DFT results

* Ge₂SSe, nanosheet: GGA-PBE electron affinity 3.36 eV
* 2H-Ag(0001) slab, 9.5 Å thin film: LDA density of states within about 0.2 eV of the Fermi level 0.303 states/eV per atom
* GeBiSbTe4 (space group R3m): GLLB-SC mean electron effective mass 0.14 electron masses
* ScAlO₃ (space group No. 8): r²SCAN (remark: doubtful) hole mass (harmonic mean over directions) 2.801 m_e
* TiTaNbC₃ (space group No. 156), neutral Ti-on-Nb antisite (Ti_Nb), 24 atoms per supercell, pure elements as reference: revPBE (remark: doubtful: it includes the strain energy of another functional's geometry) formation energy -0.77 eV
* MgAl2Si2 (space group P-3m1), (11-20) surface, 4.1 Å film: GGA-PBEsol surface energy 0.96 J/m²
* Mg₄SSe₃(11-20) slab (space group No. 160), 8.2 Å thin film: HSE calculated smallest direct gap 3.978 eV
* OsPt₄(10-11) slab (space group No. 166), 9.5 Å thin film: LDA density of states within about 0.2 eV of the Fermi level 1.278 states/eV per atom
* MgGeFe₄O₈ (space group No. 216), neutral O vacancy (V_O) (next to 1 Ge), periodic cell with 28 atoms: GGA-PBEsol density of states within about 0.4 eV of the Fermi level 0.507 states/eV per atom, spin polarisation near the Fermi level -51.93 %, net spin moment of the cell 35.95 μB, largest spin moment on one atom 3.617 μB
* Li2ScAg2 (space group C2/m), (110) surface, 3.5 Å film: GGA-PBE density of states within about 0.2 eV of the Fermi level 0.786 states/eV per atom
* L12 AuAg₃ (space group No. 221): LDA (VWN) density of states within about 0.2 eV of the Fermi level 0.262 states/eV per atom
* fcc Tc(001) slab, 21.3 Å thin film: PET-OMAD-S (machine-learned potential) surface energy 3.26 J/m²
* Sc₄COCl₄ (space group No. 10): PBE+D3(BJ) mean spacing of the layers 8.790 Å
* Mo₃NbV₂S₁₂, nanosheet: GGA-PBE formation energy -0.90 eV per atom
* FePS₃, nanosheet: HSEsol ionization potential 6.48 eV
* PbS, sheet: GGA-PBEsol electron affinity 2.97 eV
* Ge₃SSeTe(11-20) slab (space group No. 156), 7.9 Å thin film: GGA-PBEsol electron affinity 4.08 eV
* Sn₃S₂Se₄ (space group No. 156), Cl-for-S substitution (Cl_S) (site 2 of 2), 25% Cl doping: r2SCAN+D3(BJ) (remark: doubtful) net spin moment of the cell 0.278 μB, largest spin moment on one atom 0.067 μB
* TiSi2, (001) film, about 8 Å thick, with Zr for the outermost Ti: PBE+SOC density of states within about 0.2 eV of the Fermi level 0.570 states/eV per atom
* InScS3 (space group P63/mmc), (10-10) surface, 3.6 Å film: GGA-PBE calculated smallest direct gap 0.776 eV
* NiRu(110) slab (space group No. 123), 5.4 Å thin film: r²SCAN work function 4.83 eV
* ThAs (space group No. 221): r²SCAN Poisson's ratio (Hill average) 0.341, longitudinal speed of sound in a polycrystal 3.777 km/s, transverse speed of sound in a polycrystal 1.854 km/s, elastic Debye temperature 213.9 K
* GeSiO₄(100) slab (space group No. 65), 12.1 Å thin film: r²SCAN electron affinity 4.95 eV
* Li, (110) film, about 7 Å thick, with Ag for the outermost Li: GGA-PBEsol density of states within about 0.2 eV of the Fermi level 0.336 states/eV per atom